Crystal	Space group	System	Functional	Energy of formation [eV/atom]
orthorhombic Hf3Zn5	Cmmm, #65	-	r2SCAN+rVV10	-0.18
monoclinic Pb6Te5	C2/m, #12	no spin	r2SCAN+rVV10	-0.32
tetragonal Zr2TlIn	P4/mmm, #123	-	r2SCAN meta-GGA	-0.29
tetragonal Hf5MnZn4	P4/mmm, #123	-	r2SCAN meta-GGA	-0.21
monoclinic Sr2ZnIn3	Cm, #8	-	r2SCAN meta-GGA	-0.54
orthorhombic Mg2ZnO3	Immm, #71	-	r2SCAN meta-GGA	-2.50
monoclinic ZnTiNb2O8	P2, #3	-	r2SCAN meta-GGA	-2.80
orthorhombic In2AlP3	Imm2, #44	-	r2SCAN meta-GGA	-0.49
monoclinic NbSe5	C2/m, #12	no spin	rev-vdW-DF2	-0.38
tetragonal Sr8Bi5I	I-4, #82	-	r2SCAN+rVV10	-1.25
SnSi3O8	Immm	-	r2SCAN meta-GGA	-2.49
antiperovskite Ho3InN	-	-	r2SCAN+rVV10	-1.24
orthorhombic Sr3Al2Ge2	Immm, #71	-	r2SCAN meta-GGA	-0.60
rhombohedral CuFeO3	R-3, #148	-	PBE0	-1.01
tetragonal Na6WN4	P4_2/nmc, #137	-	HSE06+D3	-0.39
telluronevskite (Bi3TeSe2)	P-3m1, #164	-	r2SCAN+D4	-0.32
orthorhombic Mn2Pt5Ga	Pbam, #55	-	r2SCAN meta-GGA	-0.66
IO3	P-1	-	r2SCAN+D4	-0.13
rhombohedral Cu4BiP10	R3m, #160	-	r2SCAN meta-GGA	-0.13
orthorhombic NaScCl4	Pbcn, #60	-	HSE06 hybrid DFT	-2.21
triclinic Na4Mn3Sb2O10	P-1, #2	-	r2SCAN+U	-1.90
monoclinic ordered MgSnAs1.5P0.5	C2, #5	-	r2SCAN+rVV10	-0.40
rhombohedral CdGa4P4S	R3m, #160	-	HSE06 hybrid DFT	-0.55
monoclinic Y4CoGe8	Cm, #8	-	r2SCAN meta-GGA	-0.69
orthorhombic HgTl5Te2	Pbam, #55	-	r2SCAN meta-GGA	-0.24
monoclinic La4GeSbTe2	P2/m, #10	-	r2SCAN+rVV10	-1.62
skutterudite NiAs3	-	-	r2SCAN meta-GGA	-0.20
monoclinic RbBiO2	C2/c, #15	-	r2SCAN meta-GGA	-1.45
monoclinic Cu2ZnGeSe2S2	C2, #5	-	HSE06+D3	-0.51
monoclinic TlCuPSe3	P2_1/c, #14	-	r2SCAN+rVV10	-0.30
inverse trirutile Cr2WO6	P42/mnm	-	r2SCAN+U+rVV10	-2.33
monoclinic W3Al8	C2/m, #12	no spin	r2SCAN meta-GGA	-0.10